{"formula": "GaEt3 adsorbed on dried amorphous SiO2, with strained, exposed Si and 1.4 free OH per nm²", "case": "coverage 0.69 per nm², reacted: split into GaC4H10 (on O) and C2H5 (on Si), 1 Ga-C bond opened", "xc": "rev-vdW-DF2//r2SCAN+rVV10", "remark": "the same calculation in r2SCAN+rVV10 missed its lab check; one small patch, and a learned potential made the glass; the surface is metastable, as it has a lower form; other products may be lower", "reactive adsorption energy from the gas (negative if exothermic) [eV]": -3.10}
{"formula": "clean (10-10) surface of ruthenium", "case": "H2 adsorbed, 0.92 nm² cell", "xc": "rev-vdW-DF2//r2SCAN+rVV10", "remark": "this method missed its lab check on desorption; its electronic state is in doubt; r2SCAN+rVV10's magnetism here may be an artefact; the adsorbed molecule has a nearly broken bond", "molecular adsorption energy (negative if bound) [eV]": -0.59}
{"formula": "polar o-phase (Pca21) HfO2 (001) film with 8 layers of metal ions and vacuum on both sides", "case": "polar axis c, with 1 × (F⁻ added on the positive face and O replaced by F on the negative face) per 26 Å² cell", "xc": "HSE06 on r2SCAN+rVV10 geometries", "remark": "not checked against measurements; the k-mesh can miss a band edge", "ionisation energy (polarization's positive face) [eV]": 7.48, "ionisation energy (polarization's negative face) [eV]": 8.15, "electron affinity (polarization's positive face) [eV]": 2.18, "electron affinity (polarization's negative face) [eV]": 2.85, "calculated band gap (counting any surface states) [eV]": 5.30}
{"formula": "gas-phase dissociation OiPr → Me2CO + H", "case": "parent molecule: isopropoxyl radical", "xc": "r2SCAN-D4//ωB97X-D3(BJ)", "remark": "not checked against measurements", "bond dissociation energy at 0 K [eV]": 0.58}
{"formula": "amorphous InGaZnO4 (cooled at 3 K/ps)", "case": "O atom (bonded to 1 In and 2 Ga at 1.84 to 2.32 Å), defect-free, quenched sample 8", "xc": "r2SCAN with semicore states", "remark": "such values missed their lab check; a learned potential made the glass", "quadrupole coupling C_Q of ¹⁷O [MHz]": 4.03}
{"formula": "interstitial H atom beneath the tetragonal MoSi2(112) surface with Si termination", "case": "1.2 H atoms/nm², most stable site up to 2.15 Å deep", "xc": "r2SCAN+rVV10 on rescaled rev-vdW-DF2 geometries", "remark": "the same calculation in rev-vdW-DF2 missed its lab check on pure metals", "absorption energy (H taken from gaseous ½ H2, negative if exothermic) [eV]": 0.72, "energy relative to H on the surface [eV]": 1.36}
{"formula": "the gas-phase dissociation SbOF3⁺ → SbOF2 + F⁺", "xc": "ωB97M-V//ωB97X-D3(BJ)", "remark": "not checked against measurements; unsure, as CCSD(T) disagrees", "dissociation energy at 0 K [eV]": 9.45}
{"formula": "amorphous In2O3", "case": "O atom (bonded to 4 In; 3.52 Å from the defect) at interstitial H (charge +1; as a hydroxyl; nearest metals In at 2.6 Å, In at 2.6 Å, In at 2.9 Å, In at 3.0 Å and In at 3.2 Å)", "xc": "r2SCAN meta-GGA", "remark": "not checked against measurements; a learned potential made the glass; without the cell's charged background, about 0.2 eV higher per unit of positive charge; with the core hole its sign may differ", "initial-state O 1s binding-energy shift (relative to its element's mean in the defect-free film) [eV]": 0.52, "initial-state O 1s binding-energy shift (relative to the same atom without the defect) [eV]": 0.28}
{"formula": "an O vacancy with 2 N in place of 2 O beside it near the interface of amorphous HfO2 on amorphous In2O3", "case": "1.3 Å into the amorphous In2O3 from interface 1", "xc": "r2SCAN meta-GGA", "remark": "one site in one model; one charge is only metastable; the glass itself may hold the carrier; the same calculation in HSE06 missed its lab check", "transition level above valence band of amorphous In2O3 (+2/+1) [eV]": 1.97, "transition level above valence band of amorphous In2O3 (+2/0) [eV]": 1.48}
{"formula": "Co(0001) surface with an adatom", "case": "reaction Co* + 2 HCl(g) + TMEDA(g) → CoCl2(TMEDA)(g) + H2(g) (TMEDA = tetramethylethylenediamine) at the added Co atom (originally bonded to 3 Co), 1.31 nm² cell", "xc": "r2SCAN+rVV10", "remark": "not checked against measurements", "overall reaction energy per atom removed [eV]": -2.32}
{"formula": "bare α-Al2O3 (0001) substrate", "case": "F atom (bonded to Si, and to Al of the surface; F-Si 1.74 Å, F-surface Al 1.84 Å) of intact adsorbed SiF4, coverage 0.73 per nm²", "xc": "PBEsol ΔSCF on r2SCAN+rVV10 geometries", "remark": "not checked against measurements; partly dissociated, with a bond stretched by over 18%; a bond of the surface opens", "core-level F 1s binding-energy shift (relative to F bonded to Si in gaseous SiF4) [eV]": -1.87}
{"formula": "wurtzite AlN doped with 33.3% Sc on the cation sites", "case": "stress-free, one quasi-random Al32Sc16N48 cell, single domain", "xc": "DFT (PBEsol)", "piezoelectric constant d33 [pm/V]": 29.8, "piezoelectric constant d31 [pm/V]": -10.6, "piezoelectric constant d15 [pm/V]": -2.5, "piezoelectric constant d33,f of a clamped film (along c) [pm/V]": 14.52}